First-principles data

compound & space group & system & method & remark & result \\
\hline
(100)-oriented CaNiAsN surface & No. 129 & 7.3 Å thin film & r2SCAN meta-GGA & - & density of states within about 0.2 eV of the Fermi energy 0.491 states/eV per atom \\
(0001)-oriented Au4In2Sb surface & No. 166 & 13.2 Å thin film & DFT-LDA & - & density of states within about 0.2 eV of the Fermi energy 0.370 states/eV per atom \\
manganese aluminum (MnAl) & No. 221 & (110) surface plane, 10.3 Å thin film & optB86b-vdW & - & density of states within about 0.2 eV of the Fermi energy 0.931 states/eV per atom; DOS spin polarization near EF -39.08 %; largest local spin magnetic moment μ_spin 3.313 μ_B \\
(11-20)-oriented IrCo3Ni2 surface & No. 156 & 7.7 Å thin film & DFT (PBEsol) & - & density of states within about 0.2 eV of the Fermi energy 1.365 states/eV per atom; DOS spin polarization near EF -56.11 %; largest local spin magnetic moment μ_spin 1.966 μ_B \\
(100)-oriented W2RuPt surface & No. 139 & 7.8 Å thin film & DFT (PBEsol) & doubtful & density of states within about 0.2 eV of the Fermi energy 0.907 states/eV per atom \\
Ca2IrPdZn & Imm2 & - & HSE06 hybrid DFT & - & density of states within about 0.2 eV of the Fermi energy 0.280 states/eV per atom \\
FeCoNi3 & Cmcm & (001) surface, 6.9 Å film & DFT (PBEsol) & - & density of states within about 0.2 eV of the Fermi energy 1.028 states/eV per atom; DOS spin polarization near EF -65.72 %; largest local spin magnetic moment μ_spin 2.974 μ_B \\
(110)-oriented BaSr4Ca surface & No. 123 & 13.3 Å thin film & vdW-DF3-opt2 & doubtful: the cells may differ in a second way, such as a distortion that only some of them made, so their differences needn't come from the stated change & density of states within about 0.2 eV of the Fermi energy 1.374 states/eV per atom \\
chromium(III) nitride (CrN) & No. 87 & (110) surface plane, 15.9 Å thin film & HSE06 hybrid DFT & - & density of states within about 0.2 eV of the Fermi energy 0.435 states/eV per atom \\
MnCo5 & No. 123 & - & HSE06 hybrid DFT & - & density of states within about 0.2 eV of the Fermi energy 0.288 states/eV per atom; DOS spin polarization near EF -30.96 %; largest local spin magnetic moment μ_spin 3.683 μ_B \\
Zr2AlSi2 & - & (100)-oriented slab, ≈8-Å-thick layer with the outermost Al substituted by Ga, indices in the ordered crystal's lattice basis & PBEsol+D3(BJ)-ATM & - & density of states within about 0.2 eV of the Fermi energy 0.536 states/eV per atom \\
(001)-oriented AuCu2 surface & No. 141 & 5.7 Å thin film & DFT (PBEsol) & - & density of states within about 0.2 eV of the Fermi energy 0.354 states/eV per atom \\
(100)-oriented Ba2Mg6In surface & No. 12 & 5.3 Å thin film & r²SCAN+D3(BJ) & - & density of states within about 0.2 eV of the Fermi energy 0.742 states/eV per atom \\
Sc2Pt2Ga3Al & Cm & (010) surface, 6.3 Å film & DFT (PBEsol) & - & density of states within about 0.2 eV of the Fermi energy 0.722 states/eV per atom \\
(100)-oriented Au5Ag2 surface & No. 15 & 12.8 Å thin film & r2SCAN meta-GGA & - & density of states within about 0.2 eV of the Fermi energy 0.249 states/eV per atom \\
VRu & - & (110)-oriented slab, ≈13 Å thick, Ru → Pt substitution at the outermost Ru sites & vdW-DF-cx & - & density of states within about 0.2 eV of the Fermi energy 1.088 states/eV per atom \\
YbAl2Si2 & P-3m1 & - & MS-PBEl & doubtful & density of states within about 0.2 eV of the Fermi energy 0.131 states/eV per atom \\
(101)-oriented Zr3NbPd2 surface & No. 123 & 12.7 Å thin film & HSE06 hybrid DFT & - & density of states within about 0.2 eV of the Fermi energy 0.782 states/eV per atom \\
Ti3Ir2NiIn2Al & No. 38 & - & DFT (PBEsol) & - & density of states within about 0.2 eV of the Fermi energy 0.429 states/eV per atom; Hill shear modulus 77.92 GPa; Young's modulus (Voigt–Reuss–Hill average) 202.6 GPa; isotropic Poisson ratio (VRH) 0.300; polycrystalline P-wave velocity 5.231 km s⁻¹; transverse elastic wave velocity in the polycrystal 2.796 km s⁻¹ \\
(10-10)-oriented Mg2Au4CuSn surface & No. 166 & 6.6 Å thin film & r2SCAN meta-GGA & doubtful & density of states within about 0.2 eV of the Fermi energy 0.345 states/eV per atom \\
(11-20)-oriented NbTi2SiC4 surface & No. 156 & 4.9 Å thin film & optB88-vdW & - & density of states within about 0.2 eV of the Fermi energy 0.237 states/eV per atom \\
Y3PtGa3Sn2 & P-62m & (10-10) surface, 6.3 Å film & optB88-vdW & doubtful & density of states within about 0.2 eV of the Fermi energy 0.484 states/eV per atom \\
Sc2Pd2Ag & No. 127 & - & HISS & doubtful & density of states within about 0.2 eV of the Fermi energy 0.687 states/eV per atom \\
Mg2LaAs2 & - & (10-11)-oriented slab, ≈10-Å-thick layer with the outermost As substituted by Sb, indices in the ordered crystal's lattice basis & HISS & - & density of states within about 0.2 eV of the Fermi energy 0.411 states/eV per atom \\